Computed values

cubic MoW3O8 (space group Pm-3m, No. 221)
functional: DFT-PBEsol
remark: doubtful: the cell and its end members may not have kept one structure
energy of mixing ΔE_mix (reference states: MoO2 and WO2, both in space group Fm-3m): -83.82 meV/atom